DFT results

r2SCAN run on Pt3Au7 in C2/m, No. 12 finished: real permittivity ε′ at 633 nm = -8.8, imaginary permittivity ε″ at 633 nm = 17
r2SCAN run on Zr2TiPt4Sb4 in I-42m, No. 121 finished: E_form = -0.97 eV atom⁻¹
r2SCAN run on YIr3Cu2 in P6/mmm, 193Ir Mössbauer spectrum finished: Ir isomer shift relative to Ir metal = 0.93 mm/s
r2SCAN run on Ti8C3P2N3 in P-3m1, No. 164 finished: bulk modulus K = 235 GPa